First-principles data

Task: estimate the r2SCAN result for Ti2AlC MAX phase.
Answer: phonon-limited resistivity at 300 K along the best direction in r2SCAN, with any correction for spin-orbit coupling 8.45 μΩ cm